At the r²SCAN level, SC16 gallium(III) arsenide (-4.5% strain applied along the [111] axis) shows a ΔE vs. the undeformed cell of 17.12 meV/atom and an axial stress under uniaxial loading (tensile positive) of -5.845 GPa. At the LDA level, NiMoNb2Ti2 in P4mm, no. 99 (+3% (110) biaxial strain) shows a DOS within ~0.2 eV of EF of 1.051 states/eV per atom.